Computed values

Formula; Space group; Case; Functional; Result; experiment
YTi2Fe9; R-3m; -; r2SCAN; cell volume per atom 14 Å³ per atom; -
SnGe4Te4Se; R3m; Cu on Sn's site; the study of a defect (r2SCAN, against HSE06's band edges); defect formation enthalpy at mid-gap E_F under the growth conditions most favourable to the defect 0.02 eV; -
Rb2O2; Immm; -; r2SCAN; "calculated density 3.81 g/cc; decomposition energy ΔE_d (compound minus competing phases) -93 meV/atom; cohesive energy of the solid 2.92 eV/atom"; density = 3.6 g/cm³
In6MoO12; R-3; S interstitial; r2SCAN, against HSE06's band edges; "acceptor transition level relative to the valence band maximum 3.00 eV; deepest defect level measured from the nearest band edge 1.02 eV"; -